Task: estimate the r2SCAN+rVV10 result for an interstitial Mn atom in GeAsSe (space group Pnna, orthorhombic) (remark: this charge state isn't settled).
Answer: distance from the Mn atom to its nearest neighbour, Se (charge -2) 2.44 Å

Q: What does DD-RSH-CAM give for a Mn-on-Cd substitution in wurtzite cadmium selenide (space group P6_3mc, hexagonal)?
A: The distance from the Mn atom to its nearest neighbour, Se (charge 0) is 2.59 Å and the displacement of the Mn atom from the lattice site (charge 0) is 0.01 Å.

Task: estimate the DD-RSH-CAM result for a Mn-on-Bi substitution in rhombohedral bismuth(III) selenide (remark: this charge state isn't settled).
Answer: distance from the Mn atom to its nearest neighbour, Se (charge -1) 2.74 Å and displacement of the Mn atom from the lattice site (charge -1) 0.13 Å